compound; space group; method; surface energy [J/m2]
Hf5Ge3 (11-22) surface; P63/mcm, no. 193; DFT (r2SCAN); 1.89